PtIn2 (Fm-3m), +2.25% uniaxial strain along [110] / WC (remark: without LO-TO splitting) / highest phonon wavenumber at q = 0 (without LO–TO splitting) 141 1/cm
trigonal Sc$_3$In$_2$YN$_6$ (P-3m1, no. 164) / r2SCAN / calculated minimum direct band gap 1.794 eV
monoclinic F (C2/m, no. 12) / r²SCAN+D3(BJ) / lowest zone-centre optic mode frequency (negative when imaginary) 86.62 1/cm
orthorhombic TaNbAsP (Pmm2, no. 25), (001) biaxial strain, ε = -2% / SevenNet-l3i5 (machine-learned potential) / strain-induced change in total energy 13.03 meV per atom / average in-plane stress (σ$_{xx}$ + σ$_{yy}$)/2 (tensile > 0) -6.086 GPa
orthorhombic NaMg$_2$InSe$_2$S$_2$ (Fmm2, no. 42) / PBEsol / isotropic aggregate V$_P$ 4.211 km/s / polycrystalline shear wave velocity 1.902 km/s / elastic Debye temperature θ$_D$ 215.4 K
SrCaSc2Sb2O2 (Pmm2) / HSE06 / formation energy from the elements -2.18 eV per atom
rhombohedral Al$_7$P$_3$AsSb$_3$ (R3m, no. 160) / HSE12+SOC / calculated E$_{gap}$ 0.91 eV
Mg4IrPdGe2 (P-6m2) / r²SCAN-L / formation energy from the elements -0.44 eV per atom